Formula, Space group, System, Theory, Remark, Defect formation energy [eV]
monoclinic indium niobate, -, "neutral O monovacancy (V(O)), Wyckoff site 4g, x = 0.29, y = 0.4, z = 0.06, oxygen-rich environment", r2SCAN, -, 4.73
orthorhombic LiZn(CO3)(OH), Pmn2_1, "neutral H monovacancy (V(H)), under hydrogen-rich conditions", r2SCAN, -, 3.09
hexagonal lanthanum heptatantalate, P-6c2, "neutral Ta monovacancy (V(Ta)), Ta-rich growth conditions, 12l position at fractional coordinates 0.03, 0.34, 0.16", r2SCAN, -, 14.62
triclinic PtNi7Si8, P-1, "neutral Ni monovacancy (V(Ni)), Ni-rich chemical potentials, position 2i, (x, y, z) = (0.22, 0.91, 0.13)", r2SCAN, -, 1.92
tetragonal Ni4FeTi5, P4/mmm, "neutral Fe monovacancy (V(Fe)), under iron-rich conditions", r2SCAN, "Another defect let the crystal relax to a form that is 6 meV per atom lower, so the crystal may be unstable, though in a metal so small a gain may come from the sampling of k-points", 1.02
D022 Pd3Nb, I4/mmm, "neutral Nb monovacancy (V(Nb)), under niobium-rich conditions", r2SCAN, -, 2.56
monoclinic Ru2Gd5O12, C2/m, "neutral Gd monovacancy (V(Gd)), Gd-rich chemical potentials, position 4i, (x, y, z) = (0.31, 0, 0.67)", r2SCAN, -, 12.23
orthorhombic copper zinc silicon selenide, Pmn2_1, "neutral Se monovacancy (V(Se)), 2a position, fractional coordinates 0, 0.68, 0.35, selenium-rich environment", r2SCAN, -, 2.68
Ca3Sc2Si3O12, Ia-3d, "neutral Sc vacancy, Sc-rich", r2SCAN, -, 15.49
orthorhombic IrLa3, Pnma, "neutral La monovacancy (V(La)), under lanthanum-rich conditions, 8d position at fractional coordinates 0.16, 0.07, 0.68", r2SCAN, -, 1.98
Y4Fe3B6, C2/m, "neutral Fe vacancy, site 2a at 0 0 0, Fe-rich", r2SCAN, -, 1.42
rhombohedral Nb6Sr7O21, R-3, "neutral Nb monovacancy (V(Nb)), Nb-rich growth conditions, 6c site at fractional coordinates (0, 0, 0.31)", r2SCAN, -, 2.35
tetragonal Ni2La3B2N3, I4/mmm, "neutral B monovacancy (V(B)), under boron-rich conditions", r2SCAN, -, 2.24
hexagonal Ru3W, P-6m2, "neutral Ru monovacancy (V(Ru)), Ru-rich growth, Wyckoff site 1b at x = 0, y = 0, z = 0.5", r2SCAN, -, 2.70
D019 Co3Mo, -, "neutral Mo monovacancy (V(Mo)), under molybdenum-rich conditions", r2SCAN, -, 3.03
CuPt-ordered Ga2AsP, R3m, "neutral Ga vacancy, site 3a at 0 0 0, Ga-rich", r2SCAN, -, 3.89
tetragonal Ga4Ti2Y, I4/mmm, "neutral Ga monovacancy (V(Ga)), under gallium-rich conditions", r2SCAN, -, 2.15
Ba4Nb14O23, Cmmm, "neutral Ba vacancy, Ba-rich", r2SCAN, -, 4.04
monoclinic FeSbO2F2, C2/c, "neutral F monovacancy (V(F)), under fluorine-rich conditions", r²SCAN+U, -, 4.28
Zn4InGaO7, P63/mmc, "neutral Zn vacancy, site 4e at 0 0 0.17, Zn-rich", r2SCAN, -, 6.39
Cu3InO6, Cmmm, "neutral O vacancy, site 8p at 0.19 0.13 0, O-rich", r2SCAN, -, 0.99
hexagonal AlSrGe, P-6m2, "neutral Ge monovacancy (V(Ge)), under germanium-rich conditions", r2SCAN, ends as Al on Ge's site beside a vacancy of Al, 1.78
tetragonal PtK3H5, P4/mbm, "neutral Pt monovacancy (V(Pt)), under platinum-rich conditions", r2SCAN, -, 3.12
CrV2S4, C2/m, "neutral S vacancy, site 4i at 0.37 0 0.03, S-rich", r2SCAN, -, 3.36